Hg7SeSTe5 (space group Cm, no. 8), under biaxial strain of -0.75% in the (001) plane; PET-OMAD-S (machine-learned potential); energy relative to the unstrained structure: 0.719 meV per atom; half-trace of the in-plane stress tensor (compression negative): -0.490 GPa
InAl2N3 (space group P3m1, no. 156), -2% axial strain in the [1-100] direction; PET-MAD-S 1.6+D3(BJ) (machine-learned potential); energy relative to the unstrained structure: 3.814 meV per atom; σ (uniaxial, tension positive): -5.019 GPa
ordered AlP0.5As0.5 (space group R3m, no. 160), under biaxial strain of +1.2% in the (0001) plane; PBE+D3(BJ); energy relative to the unstrained structure: 3.377 meV per atom; half-trace of the in-plane stress tensor (compression negative): 2.055 GPa
Sb2STe2, sheet, +1.5% biaxial strain in its plane; LDA; energy relative to the unstrained structure: 3.416 meV per atom; avg. in-plane σ2D (tension > 0): 1.251 N/m
MoCrO5S (space group Pm), -1.5% biaxial strain in the (001) plane; PBE+D3(BJ); energy relative to the unstrained structure: 1.963 meV per atom; half-trace of the in-plane stress tensor (compression negative): -1.232 GPa
Ta2Nb2VMoN6 (space group P-6, no. 174), +2% axial strain in the [0001] direction; PET-OMAD-S (machine-learned potential); energy relative to the unstrained structure: 6.662 meV per atom; σ (uniaxial, tension positive): 9.916 GPa
WMo2Si6 (space group C222), -3% uniaxial strain along [010]; GGA-PBEsol; energy relative to the unstrained structure: 16.64 meV per atom; σ (uniaxial, tension positive): -13.80 GPa
Ag2MgHgAs2S6 (space group P1, no. 1), +1.5% axial strain in the [100] direction; r²SCAN; energy relative to the unstrained structure: 0.819 meV per atom; σ (uniaxial, tension positive): 0.826 GPa